According to r²SCAN, Al8SnO14 (Pmc21) has a bulk modulus of 141 GPa.

According to r²SCAN, Ge1 Na2 O4 Zn1 (Pc) has a bulk modulus of 78 GPa.

At the r²SCAN level, Mn4 Ni15 Sb1 (P4/mmm) shows a bulk modulus of 187 GPa.

At the r²SCAN level, Ca1 O1 Y2 (R-3m) shows a bulk modulus of 54 GPa.